## ReCoSi2 (P21), (001) surface, 9.3 Å film
LDA results
vacuum work function: 4.51 eV

## Sr2LaTaAs4 (100) (No. 12), 21.4 Å thick
r2SCAN results
vacuum work function: 1.60 eV

## HfSeTe, neutral Se vacancy in a sheet, 36-atom cell
PBEsol results
remark: doubtful
vacuum work function: 4.57 eV

## TaWSe4 (No. 12), sheet, 2 layers thick
optB88-vdW results
vacuum work function: 5.50 eV

## Mg2Zn (001) (No. 15), 12.4 Å thick
PBEsol results
vacuum work function: 3.87 eV

## Cu, (110) film, ≈11-Å-thick layer
PBEsol results
vacuum work function: 4.50 eV

## NiSb2 (Pnnm), (010) surface, 15.9 Å film
PBEsol results
vacuum work function: 4.53 eV

## α-Zr (P63/mmc), (10-10) surface, 11.0 Å film
PBE results
vacuum work function: 3.91 eV
experiment: Zr (hcp, P63/mmc): work function 4.1 eV (298.15 K)